## monoclinic Rh2PtNa2O6 (C2/m)
r2SCAN results
EFG V_zz (Na): -0.37 ×10²¹ V/m²
electric field gradient asymmetry η at the sodium nucleus: 0.41
unsigned quadrupole coupling constant (QCC) of Na: 0.943 MHz
Na NQR frequency ν_NQR (highest line): 0.484 MHz
EFG V_zz (Rh): 1.60 ×10²¹ V/m²
electric field gradient asymmetry η at the rhodium nucleus: 0.90

## orthorhombic Zn2CuIr (Cmmm)
r2SCAN results
EFG V_zz (Cu): -4.92 ×10²¹ V/m²
electric field gradient asymmetry η at the copper nucleus: 0.60
unsigned quadrupole coupling constant (QCC) of Cu: 26.2 MHz
Cu NQR frequency ν_NQR (highest line): 13.8 MHz
EFG V_zz (Zn): 6.77 ×10²¹ V/m²
electric field gradient asymmetry η at the zinc nucleus: 0.81